Calculated properties

At the r²SCAN+rVV10+SOC level, ZnCaBr2 (R-3m) shows an E_form of -1.51 eV per atom.
At the HSE06 level, CoFBr (P21/m) (remark: doubtful: it includes the strain energy of another functional's geometry) shows an E_form of -1.76 eV per atom.
At the HSE06 level, K4H4TeS3 (P1) shows an E_form of -0.63 eV per atom.
According to PBEsol, Ta2CuAl (I4/mmm) has an E_form of -0.09 eV per atom.
At the HSE06 level, Ga5Al2As4Sb3 (R3m) shows an E_form of -0.36 eV per atom.
According to PBEsol, AgGeBi (P3m1) has an E_form of 0.21 eV per atom.
According to SCAN, ScIn2AlN4 (Amm2) (remark: doubtful: it includes the strain energy of another functional's geometry) has an E_form of -0.88 eV per atom.
At the PBEsol level, Cs2Mg2CuAgSe4 (C2/m) shows an E_form of -0.93 eV per atom.